Simulation summary

ordered CdS0.8Se0.2(100) surface (#44), slab thickness = 8.3 Å by DFT (PBEsol) => EA 4.3 eV
In2GaAs2Sb(100) surface (#44), slab thickness = 8.8 Å by DFT (PBE) => EA 4.0 eV